First-principles data

NaAg$_3$HfS$_4$ in P$\bar{4}$3m, #215 | AM05 | V/N 24.6 Å³ per atom
Ge$_2$SiC in Pmm2, #25, (001) biaxial strain, ε = -1.5% | DFT (LDA) | near-Fermi-level density of states (DOS, window half-width ≈ 0.2 eV) 0.233 states/eV per atom | ⟨v$_F$⟩ 9.140 10⁵ m/s
K3Na2RbSb2 in P3m1 | DFT (PBEsol) | harmonic average of the effective mass of holes over crystal directions 0.672 m₀ | Hill shear modulus 9.51 GPa | Hill Young's modulus E$_H$ 23.49 GPa | elastic constant C$_{11}$ 31.16 GPa | elastic constant C$_{12}$ 9.42 GPa
Sr$_2$BrClI$_2$ in Cm, #8 | rVV10 | max. Γ phonon freq. (computed cell) 174.9 cm-1
Ti$_2$PtPdGa$_2$ in P$\bar{6}$m2, #187, at 12 GPa | MACE-MPA-0 (machine-learned potential) | minimum optical phonon frequency ω$_{min}$ at the Γ point (imaginary modes negative) 62.12 cm-1
RbSrAs in P4/nmm, #129 | WC | electron band mass 0.21 m₀
gold diantimonide in Pnnm, #58, cell parameters taken from PdSb$_2$ | SCAN+rVV10 | near-Fermi-level density of states (DOS, window half-width ≈ 0.2 eV) 0.424 states/eV per atom
HfTaNbC$_2$ in Imm2, #44, (001) biaxial strain, ε = +2% | DFT (PBEsol) | near-Fermi-level density of states (DOS, window half-width ≈ 0.2 eV) 0.337 states/eV per atom | ΔE vs. the undeformed cell 17.15 meV per atom | average in-plane stress (tensile positive) 9.728 GPa
Sr$_3$Y$_2$O$_6$ in I4/mmm, #139 | TASK (remark: doubtful) | electron band mass 0.47 m₀
YAlSi in P-6m2 | DFT (r2SCAN) | near-Fermi-level density of states (DOS, window half-width ≈ 0.2 eV) 0.147 states/eV per atom | intraband plasma frequency ω$_p$ (isotropic average) 2.050 eV | direction-averaged resistivity scaling figure of merit (ρ$_{0λ}$) 65.25 10⁻¹⁶ Ω m² | resistivity–mean free path product in the basal plane 62.69 10⁻¹⁶ Ω m² | ⟨v$_F$⟩ 4.614 10⁵ m/s
Ag$_2$GaAlO$_4$ in P$\bar{3}$m1, #164 | PBEsol0 | calculated lowest direct band-gap energy E$_{dir}$ 4.497 eV
InAu$_2$Sb in Pm, #6, +1.5% strain applied along the [010] axis | DFT (r2SCAN) | largest Sb–ligand distance in the first coordination shell 2.904 angstrom | mean lateral strain ε$_{lat}$ -0.611 %
Ga$_2$TeS$_5$ in P1, #1 | DFT (r2SCAN) (remark: doubtful: two programs disagree under PBEsol) | ρ$_{calc}$ 3.352 g cm⁻³ | average nearest-neighbor distance ⟨d$_{NN}$⟩ 2.281 angstrom | lattice parameter along the a axis 6.359 angstrom | average distance from Ga to its 4 nearest neighbors 2.290 angstrom
TiIrAl$_5$ in P4/mmm, #123 | HISS | V/N 16.0 Å³ per atom
LiMoOsAl in F$\bar{4}$3m, #216, (001) biaxial strain, ε = -2.4% | PET-OMat-S (machine-learned potential) | ΔE vs. the undeformed cell 12.60 meV per atom | average in-plane stress (tensile positive) -5.994 GPa
silver aluminate in P6$_3$/mmc, #194, +1.5% strain applied along the [1$\bar{1}$00] axis | hybrid DFT (HSE06) | calculated band-gap energy 2.87 eV; vs measured: unstrained AgAlO2 (orthorhombic β, Pna21): band gap 2.95 eV